Computed values

transition-state theory on HSE06//r2SCAN+rVV10 with r2SCAN+rVV10's prefactor run on single Zn atom adsorbed on monolayer 1T-ZrS2 (remark: the same calculation in r2SCAN+rVV10 missed its lab check on barriers; the program warned about an electronic state; may depend on the cell and k-mesh) finished: rate constant k_hop(25 °C) per path, easiest direction = 1.9e+11 s⁻¹, rate constant k_hop(100 °C) per path, easiest direction = 4.1e+11 s⁻¹
transition-state theory on PBEsol with r2SCAN+rVV10's prefactor run on Na/Rh(100) (single adatom) (remark: the same calculation in r2SCAN+rVV10 missed its lab check on barriers) finished: rate constant k_hop(25 °C) per path, easiest direction = 2.1e+10 s⁻¹, rate constant k_hop(100 °C) per path, easiest direction = 5.3e+10 s⁻¹
transition-state theory on PBEsol with r2SCAN+rVV10's prefactor run on a single Al adatom on Cu(100) under 3% of biaxial tension (remark: not checked against measurements) finished: rate constant k_hop(25 °C) per path, easiest direction = 620 s⁻¹, rate constant k_hop(100 °C) per path, easiest direction = 64000 s⁻¹, rate constant k_hop(250 °C) per path, easiest direction = 1.3e+07 s⁻¹, rate constant k_hop(400 °C) per path, easiest direction = 2.4e+08 s⁻¹
transition-state theory on rev-vdW-DF2 with r2SCAN+rVV10's prefactor run on single Si adatom on uncoated TiC(100) (remark: the same calculation in r2SCAN+rVV10 missed its lab check on barriers) finished: rate constant k_hop(25 °C) per path, easiest direction = 1.7e+08 s⁻¹, rate constant k_hop(100 °C) per path, easiest direction = 1.2e+09 s⁻¹, rate constant k_hop(250 °C) per path, easiest direction = 1e+10 s⁻¹, rate constant k_hop(400 °C) per path, easiest direction = 3.4e+10 s⁻¹
transition-state theory on HSE06//r2SCAN+rVV10 with r2SCAN+rVV10's prefactor run on isolated In adatom on Cl-covered Si(111) (Cl bound 1:1 to the top-layer Si atoms) (remark: the same calculation in r2SCAN+rVV10 missed its lab check on barriers; the program warned about an electronic state; may depend on the cell and k-mesh) finished: rate constant k_hop(25 °C) per path, easiest direction = 1.5e+10 s⁻¹, rate constant k_hop(100 °C) per path, easiest direction = 3.7e+10 s⁻¹
transition-state theory on RPBE run on isolated W adatom on Al(111) under 3% biaxial tensile strain (remark: not checked against measurements; functionals disagree on its spin; the prefactor is assumed, and may be tenfold off) finished: rate constant k_hop(25 °C) per path, easiest direction = 18 s⁻¹, rate constant k_hop(100 °C) per path, easiest direction = 4600 s⁻¹, rate constant k_hop(250 °C) per path, easiest direction = 2.9e+06 s⁻¹, rate constant k_hop(400 °C) per path, easiest direction = 1.1e+08 s⁻¹
transition-state theory on r2SCAN+rVV10 with PBEsol's prefactor run on isolated Cu adatom on one Co layer pseudomorphic with Ru(0001) (remark: not checked against measurements; a lower site may have been missed; the program warned about an electronic state; the added element's arrangement is assumed) finished: rate constant k_hop(25 °C) per path, easiest direction = 4.6e+10 s⁻¹, rate constant k_hop(100 °C) per path, easiest direction = 1e+11 s⁻¹
transition-state theory on PBEsol run on a single Os adatom on Pd(111) (remark: the same calculation in r2SCAN+rVV10 missed its lab check on barriers; functionals disagree on its spin) finished: rate constant k_hop(25 °C) per path, easiest direction = 6.6e+10 s⁻¹
transition-state theory on PBEsol with r2SCAN+rVV10's prefactor run on Cl/Au(100) (single adatom) (remark: the same calculation in r2SCAN+rVV10 missed its lab check on barriers) finished: rate constant k_hop(25 °C) per path, easiest direction = 9.8e+09 s⁻¹, rate constant k_hop(100 °C) per path, easiest direction = 3.1e+10 s⁻¹, rate constant k_hop(250 °C) per path, easiest direction = 1.1e+11 s⁻¹
transition-state theory on rev-vdW-DF2 with r2SCAN+rVV10's prefactor run on isolated Au atom on the clean (10-10) surface of wurtzite-phase ZnO (remark: the same calculation in r2SCAN+rVV10 missed its lab check on barriers) finished: rate constant k_hop(25 °C) per path, easiest direction = 1.1e+09 s⁻¹, rate constant k_hop(100 °C) per path, easiest direction = 4.6e+09 s⁻¹, rate constant k_hop(250 °C) per path, easiest direction = 2.4e+10 s⁻¹, rate constant k_hop(400 °C) per path, easiest direction = 6e+10 s⁻¹
transition-state theory on RPBE run on isolated W(ads) on biaxially strained Pt(111) (ε = −3%, compressive) (remark: not checked against measurements; the prefactor is assumed, and may be tenfold off) finished: rate constant k_hop(25 °C) per path, easiest direction = 1.3e+10 s⁻¹, rate constant k_hop(100 °C) per path, easiest direction = 5.7e+10 s⁻¹, rate constant k_hop(250 °C) per path, easiest direction = 3.3e+11 s⁻¹
transition-state theory on PBEsol with r2SCAN+rVV10's prefactor run on O/Nb(110) (single adatom) (remark: the same calculation in r2SCAN+rVV10 missed its lab check on barriers) finished: rate constant k_hop(25 °C) per path, easiest direction = 1000 s⁻¹, rate constant k_hop(100 °C) per path, easiest direction = 98000 s⁻¹, rate constant k_hop(250 °C) per path, easiest direction = 1.8e+07 s⁻¹, rate constant k_hop(400 °C) per path, easiest direction = 3.1e+08 s⁻¹
transition-state theory on rev-vdW-DF2 with r2SCAN+rVV10's prefactor run on a single V adatom on bare TiN(100) (remark: the same calculation in r2SCAN+rVV10 missed its lab check on barriers; the program warned about an electronic state) finished: rate constant k_hop(25 °C) per path, easiest direction = 1.7e+06 s⁻¹, rate constant k_hop(100 °C) per path, easiest direction = 2.6e+07 s⁻¹, rate constant k_hop(250 °C) per path, easiest direction = 5.7e+08 s⁻¹, rate constant k_hop(400 °C) per path, easiest direction = 3.2e+09 s⁻¹
transition-state theory on RPBE with PBEsol's prefactor run on a single P adatom on Ti(0001) (remark: the same calculation in r2SCAN+rVV10 missed its lab check on barriers) finished: rate constant k_hop(25 °C) per path, easiest direction = 9.8e+10 s⁻¹, rate constant k_hop(100 °C) per path, easiest direction = 2.3e+11 s⁻¹